At the DFT-HSE06 level, substitutional Fe on the Ta site in B-tantala shows a minimum Fe–O interatomic distance in charge state +1 of 1.65 Å, a Δr(Fe) from the lattice site, q = +1 of 0.23 Å, a minimum Fe–O interatomic distance in charge state -1 of 1.93 Å, a Δr(Fe) from the lattice site, q = -1 of 0.15 Å, a minimum Fe–O interatomic distance in charge state -2 of 1.86 Å and a Δr(Fe) from the lattice site, q = -2 of 0.01 Å. At the DFT-HSE06 level, substitutional Fe on the Sn site in ordered inverse spinel zinc orthostannate (P4_122) (remark: this charge state isn't settled) shows a minimum Fe–O interatomic distance in charge state -1 of 1.96 Å and a Δr(Fe) from the lattice site, q = -1 of 0.06 Å. At the DFT-r2SCAN level, substitutional Fe on the Pb site in orthorhombic PZO (on the 4g site with 4 O neighbours at a mean 2.50 Å) shows a minimum Fe–O interatomic distance in charge state +3 of 1.80 Å, a Δr(Fe) from the lattice site, q = +3 of 1.91 Å, a minimum Fe–O interatomic distance in charge state +2 of 1.80 Å, a Δr(Fe) from the lattice site, q = +2 of 1.49 Å, a minimum Fe–O interatomic distance in charge state +1 of 1.82 Å and a Δr(Fe) from the lattice site, q = +1 of 1.34 Å.